Calculated properties

HSE06@PBE gives SnSiO4 (P21) (+2% biaxial strain in the (001) plane) a computed band gap of 4.95 eV.
MACE-MPA-0 (machine-learned potential) gives rhombohedral Li2BiNbO6 (No. 146) a shear modulus (Hill average) of 62.84 GPa, a Young's modulus (Hill average) of 156.0 GPa, an elastic constant C11 of 175.8 GPa, an elastic constant C12 of 53.72 GPa, an elastic constant C13 of 63.72 GPa and an elastic constant C33 of 191.4 GPa.
PET-OMat-S (machine-learned potential) predicts that monoclinic ScGa3Al2N6 (No. 8) has a bulk modulus of 167 GPa.
DFT (PBEsol) predicts that hexagonal TaWN2 (No. 187) has a density of states within about 0.2 eV of the Fermi level of 0.408 states/eV per atom, a mean Fermi velocity of 5.549 10⁵ m/s, a Drude plasma energy (mean over directions) of 5.946 eV, a Drude plasma energy (in the basal plane) of 5.930 eV, a Drude plasma energy (along c) of 5.979 eV and a resistivity times mean free path, ρλ (mean over directions) of 8.454 10⁻¹⁶ Ω m².
SevenNet-l3i5 (machine-learned potential) gives rhombohedral Ga3BP4 (No. 160) a volume of 18.2 Å³/atom.
WC predicts that a sheet of PbSe (on the lattice of SnSe) has an ionization energy of 4.30 eV.
DFT (PBEsol) predicts that rhombohedral ZrNbN2 (No. 166) has a density of states within about 0.4 eV of the Fermi level of 0.356 states/eV per atom.
DFT (PBEsol) predicts that InScN2 (P3m1) (-2% uniaxial strain along [1-100]) has a static permittivity of 12.9.
EAM (force field) predicts that Ni7Au (Fm-3m) (+1.5% shear strain between [110] and [001]) has an energy relative to the unstrained cell of 0.822 meV/atom and a shear stress of 1.508 GPa.
PBE+D3(BJ) gives Hg2Sb2Te5 (P-3m1) (remark: doubtful) a density of states within about 0.2 eV of the Fermi level of 0.252 states/eV per atom.
MACE-MPA-0 (machine-learned potential) gives rhombohedral ordered In0.5Ga0.25Al0.25P (No. 160) an energy of formation of -0.35 eV/atom.
DFT-LDA predicts that trigonal Ta2WC3 (No. 164) (remark: doubtful: it includes the strain energy of another functional's geometry) has an energy of formation of -0.39 eV/atom.